the gas-phase insertion ZrF4 + SiCl2 → Zr(SiCl2F)F3 / ωB97X-D3(BJ) / Hirshfeld charge of the zirconium atom in the product: 0.81 e / Hirshfeld charge of the silicon atom in the product: 0.28 e
the gas-phase reaction Zr(N(CH3)2)4 + cyclo[CH2SiH2CH2SiH2] → Zr(CH2SiH2CH2SiH2N(CH3)2)(N(CH3)2)3, second reactant: a molecular model of a carbosilane ring of two Si; surface modeled: a low-k organosilicate / ωB97X-D3(BJ) (remark: the new group bends back onto the metal, which a surface may not allow) / Hirshfeld charge of the zirconium atom in the product: 0.61 e / q(Si) at the reaction center of the product molecule (Hirshfeld): 0.37 e